DFT results

Ti₂AlO₄ (Fd3̄m, no. 227), at p = 6 GPa; GFN1-xTB (tight binding); volume: 9.0 Å^3/atom